r²SCAN predicts that the point defect In_{Ta} in TaN (P-62m, No. 189) (lowest-energy inequivalent site, rich limits bounded by the elemental phases or spontaneous vacancy formation, competing compounds not considered) (remark: not checked against measurements; may not be converged with the cell's size) has an In impurity formation energy in the Ta-rich limit, referenced to bulk In of 4.07 eV and an In impurity formation energy in the N-rich limit, referenced to bulk In of 1.37 eV. r²SCAN molecular dynamics gives the recoil ejection of Si(NH2) from the surface of rearranged form of α-cristobalite SiO2(101) with NH2 (25.7 eV center-of-mass recoil of Si(NH2) along the outward normal, with its Si atom 2.35 Å below the highest atom and 3 Si-O bonds to the substrate, cell area 1.63 nm², T = 0 K, one trajectory) a potential energy gain after 54.18 fs of 17.90 eV and a potential energy gain after 66.18 fs of 19.62 eV. r²SCAN predicts that H_i defect in amorphous Sn-Zn oxide, cation ratio Sn:Zn = 1:2 (154-atom supercell, sample 1) (remark: a learned potential made the glass; not checked against measurements; the RPA puts such levels lower in energy; the trap may ionise in a larger cell) has a (+1/-1) charge transition level below the conduction band minimum, between the most stable site of each charge state of -0.70 eV. HSE06-D3(BJ)//r²SCAN+rVV10 with a ωB97M-V cluster correction predicts that the etch step H(g) → H (on the site's neighbour Si), with none of the surface's bonds parted, though Si-Si is stretched to 2.9 Å (the first reaction of H• near the C-Si back bond of (*Si)2(*SiH)CH; C in place of the reacting Si atom) on Si(100)-2×1 with the dangling bond of every dimer atom saturated by one H (1.18 nm² surface cell) (remark: not checked against measurements) has a ΔE_rxn from isolated reactants to product of -0.97 eV. HSE06 predicts that the (Y_{Al}–C_{O}) defect complex in α-Al2O3 (ground-state structure at each charge state q) (remark: not checked against measurements) has a (0/−1) CTL above the VBM of 3.93 eV, a pressure coefficient of the (0/-1) charge transition level with respect to the valence band edge of 12 meV/GPa and a pressure derivative of the (0/-1) level depth below the conduction-band minimum of 39 meV/GPa. LAK on r²SCAN geometries predicts that the metal with the most spin at an O vacancy (charge +1) in amorphous Ga-Zn oxide (Ga:Zn = 1:1) (remark: not checked against measurements; a learned potential made the glass; the isotropic part lacks core polarization; such forms are almost never the stable ones; some sites may ionize in a larger cell; some sites aren't minima in HSE06) has a ⟨A_iso(⁶⁹Ga)⟩ over 28 sites where that is Ga of 2094 MHz, a lowest isotropic hyperfine constant a_iso for ⁶⁹Ga of 28 sites where that is Ga of 794 MHz, a highest ⁶⁹Ga Fermi-contact hyperfine coupling across 28 sites where that is Ga of 4385 MHz and a 1σ scatter of the ⁶⁹Ga Fermi contact term A_iso across 28 sites where that is Ga of 923 MHz. r²SCAN predicts that a Zn atom (bonded to 4 O; 3.74 Å from the defect) at an O vacancy (charge 0; the missing O was bonded to 1 Ga and 2 Zn; nearest metals Zn at 1.5 Å, Ga at 1.7 Å, Zn at 1.9 Å, Ga at 3.2 Å and In at 3.6 Å) in amorphous In-Ga-Zn oxide (In:Ga:Zn = 1:4:1) (remark: not checked against measurements; a learned potential made the glass; includes a lasting rearrangement of the glass; with the core hole its sign may differ) has a Zn 1s BE shift (initial state only) vs. mean Zn BE of the defect-free film of 0.10 eV and an initial-state Zn 1s core-level binding energy shift relative to the same atom in the defect-free structure of -0.06 eV. LAK with a full core hole on r²SCAN geometries predicts that an O atom (neighbours Ga at 1.89 Å (which has 4 O), Ga at 1.92 Å (5 O), Ga at 1.94 Å (5 O)) in amorphous Ga-Zn-O with Ga:Zn = 5:1 (quenched sample no. 7, free of defects, convolved with a 1 eV broadening function, energies calibrated on the observed peak of ZnO) (remark: not checked against measurements; a learned potential made the glass) has a peak absorption cross section at the oxygen K edge (1st peak out of 3) of 1.38 Mb, an oxygen K-edge photoabsorption cross section at peak 2 of 3 of 0.83 Mb and a maximum cross-section of the 3rd of 3 peaks in the O K-edge absorption spectrum of 0.43 Mb. r²SCAN predicts that an O atom (neighbours In at 2.08 Å (which has 5 O), In at 2.16 Å (6 O), In at 2.20 Å (4 O), In at 2.24 Å (5 O); 2.52 Å from the defect) at interstitial H (charge -1; as H on metal; nearest metals In at 1.9 Å, In at 2.0 Å, In at 2.9 Å, In at 3.3 Å and In at 3.4 Å) in amorphous In2O3 (remark: not checked against measurements; a learned potential made the glass; the structure isn't a minimum in HSE06; usually not the lowest form at this charge; without the cell's charged background, about 0.2 eV higher per unit of positive charge; with the core hole its sign may differ) has an O 1s BE shift (initial state only) vs. mean O BE of the defect-free film of 0.16 eV and an initial-state O 1s core-level binding energy shift relative to the same atom in the defect-free structure of -0.57 eV. optB88-vdW//rev-vdW-DF2 gives Rh(acac) adsorbed on Rh(100) (acac: acetylacetonate) (remark: the same calculation in rev-vdW-DF2 missed its lab check) a reaction energy to form it from solid rhodium and gaseous CH4, H2O and H2 of 4.30 eV. PBEsol (partly with r²SCAN force constants) + T-matrix gives the point defect Cl_{O} in beta-Ga2O3 (C2/m, No. 12) (threefold-coordinated O site with two octahedral Ga neighbors, +1 charge state) (remark: not checked against measurements; the defect's scattering is probably a little low; a charged defect's resonance can depend on the cell's size) a ν_res, lowest resonant scattering frequency of phonons, sharp or broad, from phase shifts of 2.9 THz. ωB97M-V//r²SCAN+rVV10 predicts that SF6 adsorbed on a free monolayer of WS2 (coverage 0.72 per nm², intact) (remark: not checked against measurements) has an adsorption energy, negative when adsorption is favourable of -0.25 eV. LAK on r²SCAN geometries predicts that a Ga atom (bonded to 4 O; to 5 O without the defect; 2.43 Å from the defect) at an O vacancy (charge +2; the missing O was bonded to 2 Ga and 2 Zn; nearest metals Ga at 2.1 Å, Zn at 2.2 Å, Zn at 2.3 Å, Ga at 2.4 Å and In at 3.4 Å) in amorphous InGaZnO4 generated with a cooling rate of 3 K/ps (remark: such values missed their lab check; a learned potential made the glass; the sign means little, as η is near 1) has a gallium-71 quadrupolar coupling C_Q of -13.2 MHz. ωB97M-V/SMD//B3LYP-D4 predicts that the aqueous cleavage of the Si-C bond of SiF3-CH2SiH3 (a cluster model of SiC or SiCO) by water (helped by ethylenediamine) (3 added explicit waters, c(etchant) = 1 mol/L, associative path instead of the lowest path located) (remark: this method missed its lab check) has a Gibbs free energy barrier at 25 °C (largest rise from the reactants or any preceding minimum) of 137.7 kJ/mol. G0W0@ωB97X-D3(BJ)//ωB97X-D3(BJ) gives gaseous SrCp (name: (cyclopentadienyl)strontium) (remark: not checked against measurements) a binding energy of occupied level 7 counted down from the HOMO, degenerate levels counted once of 17.6 eV, a binding energy of occupied level 8 counted down from the HOMO, degenerate levels counted once of 22.0 eV and a binding energy of occupied level 9 counted down from the HOMO, degenerate levels counted once of 26.4 eV. r²SCAN gives a freestanding 0.76 nm thick membrane with (111) surface orientation, made of OsSi (Pm-3m, No. 221) (thickness 9 atomic layers, two Si-terminated surfaces, T = 300 K, I ∥ [1-21]) (remark: not checked against measurements) a ballistic conductance per unit width at E − E_F = -0.2 eV of 7.32 G₀/nm, a ballistic conductance per unit width at E − E_F = -0.1 eV of 6.29 G₀/nm, a ballistic conductance per unit width at E − E_F = +0.1 eV of 6.12 G₀/nm and a ballistic conductance per unit width at E − E_F = +0.2 eV of 4.50 G₀/nm.